DFT results

We ran r2SCAN on Nb diffusion along the (11-21)[1-100] symmetric tilt grain boundary in hcp Ru (remark: this method missed its lab check) and found that its energy barrier for migration along [1-100] of the pair formed by Nb on a Ru site and a Ru vacancy is 1.61 eV and its energy barrier for migration along [11-2-6] of the pair formed by Nb on a Ru site and a Ru vacancy is 1.61 eV.